Simulation summary

Compound  Space group  System  measured  Functional  Remark  Result
Ba2AgIn7  P-4m2, #115  -  -  r²SCAN+rVV10  -  magnetic moment 0.00 μ_B/atom
Cu2GeTeSe2  Imm2, #44  -  -  r2SCAN meta-GGA  -  ΔE_f -0.24 eV/atom
FeCo5Si2  P4/mmm, #123  H interstitial defect  -  r2SCAN meta-GGA  in a cell of 16 atoms  binding energy (BE) of one additional H atom -1.04 eV; volume change on inserting one H atom 3.8 Å^3
NaLi5MgTe4  C2/c, #15  -  -  HSE06 hybrid DFT  -  theoretical E_gap 3.36 eV
TiVMnFe  F-43m, #216  (100) surface plane  -  r2SCAN meta-GGA  -  E_surf 2.26 J m⁻²
Sn2SbTe  R3m, #160  -  -  r²SCAN+rVV10  -  bulk modulus B_0 34 GPa
CaLu2ZrSeS5  P1, #1  -  -  r2SCAN meta-GGA  -  electronic part of the relative permittivity at the r²SCAN level 6.55
Ba3Sr6Mg6Cu6As4P8  C2/m, #12  (10-2) surface plane  -  r2SCAN meta-GGA  -  E_surf 0.75 J m⁻²
LaMgBePN4  P31  -  -  r²SCAN+U, at the ground state's structure  -  Ce(III) 5d level depth below E_C (est.) 0.36 eV
Ti6WO15  P21/m, #11  -  -  r²SCAN+rVV10  -  atomic volume 11.5 Å³ per atom
FeSi-type CoSi  -  -  -  DFT (PBEsol)  -  atomic volume 10.5 Å³ per atom
zinc-blende ScP  -  -  ScP (Fm-3m): density = 3.28 g/cm³ (X-ray), cohesive energy = 1062 kJ/mol, or 5.503 eV per atom (heats of formation)  r²SCAN+rVV10  -  crystal density 2.45 g/cm³; energy relative to competing phases 577 meV per atom; cohesive energy per atom 5.01 eV/atom
ordered Cd0.5Zn0.5O  Pna21, #33  -  -  HSE06 hybrid DFT  -  magnetic moment 0.00 μ_B/atom
TlCuZn10S12  P3, #143  -  -  r²SCANh  -  atomic volume 20.0 Å³ per atom
RhCu12Ga3  P4/mmm, #123  -  -  r2SCAN meta-GGA  -  magnetic moment 0.00 μ_B/atom
RbOH  Cmc21, #36  -  -  HSE06 hybrid DFT  -  theoretical E_gap 5.32 eV
CsSnCl3  Pnma, #62  -  -  HSE06 hybrid DFT  -  magnetic moment 0.00 μ_B/atom
AgZn2GaO4  I-42m, #121  -  -  HSE06 hybrid DFT  -  atomic volume 12.7 Å³ per atom
Gd2Mg3Si3O12  I41/acd  -  -  r2SCAN meta-GGA  -  ΔE_f -3.26 eV/atom
ordered Hf0.25Zr0.75O2  P-1, #2  -  -  r2SCAN meta-GGA  -  magnetic moment 0.00 μ_B/atom
Hf3Zr7TlC9Sb  P-6m2  -  -  r2SCAN meta-GGA  -  magnetic moment 0.00 μ_B/atom
Pd7Sc2Nb12Mo8Se8S32  R3m, #160  -  -  r2SCAN meta-GGA  -  crystal density 5.57 g/cm³; cohesive energy per atom 5.02 eV/atom; electronic density of states at the Fermi level N(E_F) 0.271 per eV per atom
Ba3NiScSiO4  P4/nmm  -  -  r²SCAN+rVV10  -  ΔE_f -2.57 eV/atom
ScI4  P-1, #2  -  -  vdW-DF-cx  -  ΔE_f -0.97 eV/atom
GdBeGe  P63/mmc, #194  (10-12) surface plane  -  r2SCAN meta-GGA  -  work function 3.72 eV
GeSi2O6  C2, #5  neutral O vacancy defect  -  r2SCAN meta-GGA  -  change in net magnetic moment per vacancy 0.00 μB
Zr5MoN6  C2/m, #12  -  -  r2SCAN meta-GGA  -  modulus of rigidity (G) 143 GPa; elastic modulus 366 GPa
Na4Mg3CdH12  P21/c  -  -  r2SCAN meta-GGA  -  magnetic moment 0.00 μ_B/atom
Lu3O  P-3m1  -  -  r2SCAN meta-GGA  -  mean specific surface energy of the Wulff polyhedron 0.93 J m⁻²; percentage area of the main crystallographic form in the equilibrium habit 35 %; Wulff shape flatness 1.66; elongation of the Wulff shape 1; Wulff shape sphericity Ψ 0.88; energy of formation for a particle 5 nanometres in size -1.355 eV/atom
Fe5Co2Ga  P4/mmm, #123  -  -  r2SCAN meta-GGA  the magnetic order is undecided  largest local moment 3.07 μB; saturation magnetization 2.09 T; absolute spin polarisation at the Fermi level 50 %; magnetic energy difference ΔE = E_other − E_FM (lowest-energy other order) 0.0 meV per magnetic atom
Mo2SbS2  P21/m, #11  -  -  r2SCAN meta-GGA  -  theoretical E_gap 0.00 eV
SrMgSbCl  P63mc, #186  -  -  r²SCAN+rVV10  -  modulus of rigidity (G) 17 GPa; elastic modulus 44 GPa